amorphous InGaZnO4 with 6.9 OH per nm², In atom (in C5H8InO3; bonded to 3 O, and to 3 O of the surface) of the adsorbed product of the step O-In(acac)2* + H2O → O-In(OH)(acac)* + Hacac (earlier: In(acac)3 binds at O-H and loses acac as Hacac), coverage 0.86 per nm² by r2SCAN+rVV10 (remark: one small patch, and a learned potential made the glass; the surface is metastable, as it has a lower form; the product may have lower forms) → shortest In–O bond 2.13 Å, maximum bond distance r_max(In–O) 2.15 Å, closest In–O contact distance to the surface 2.11 Å, longest In–O bond length to the surface 2.27 Å, z coordinate relative to the highest non-hydrogen atom of the slab without adsorbate 0.1 Å